Computed values

Within DFT (PBEsol), a neutral Cd vacancy (VCd) (site 3 of 5) in Cd₅PbS₆ (#6) (24-atom host supercell, chemical potentials taken from the elemental phases) is found to have an E_form of 3.10 eV.